First-principles data

We ran r²SCAN on rhombohedral Sn6CaSr2N6 (R-3) and found that its volume is 19 A^3/atom.
We ran Boltzmann equation in PET-MAD, on a structure that the potential relaxed and DFT didn't on RuIrSb5Te (C2/m) (temperature: 300, grain: 50) (remark: without scattering by electrons) and found that its lattice thermal conductivity κ_b at 300 K from BTE calculations with an ML potential is 12.31 W m-1 K-1, its lattice thermal conductivity κ_L in the c direction at 300 K from the phonon BTE with a machine learning interatomic potential is 10.96 W m-1 K-1 and its average lattice thermal conductivity at 300 K for a grain size of 50 nm (BTE, machine-learning potential) is 3.25 W m-1 K-1.
We ran Boltzmann equation in PET-MAD, on a structure that the potential relaxed and DFT didn't on CuBe2GaTe4 (I-4) (temperature: 300) and found that its isotropic average of the lattice thermal conductivity κ_l at 300 K from MLP-based BTE calculations is 17.86 W m-1 K-1, its highest principal lattice thermal conductivity at 300 K from the Peierls–Boltzmann equation with a machine-learned force field is 18.42 W m-1 K-1, its κ_L along the lowest-κ direction at 300 K (MLIP, BTE) is 16.74 W m-1 K-1, its MLIP-based Boltzmann-transport lattice thermal conductivity anisotropy (highest/lowest direction) at 300 K is 1.10, its mean phonon thermal conductivity κ_ph at 300 K for isotopically pure material (Boltzmann transport, machine-learned force field) is 18.62 W m-1 K-1 and its average phonon linewidth-to-frequency ratio at 300 K from the Boltzmann transport equation with a machine-learned interatomic potential is 0.70 %.
When Cu3Sn2Si3P6 (I-43m) is calculated with r²SCAN, the shear modulus G is 50 GPa and the Young's modulus is 126 GPa.